First-principles data

CdS3SeZn3 [Pmm2] by LDA → mean electron mass 0.13 m_e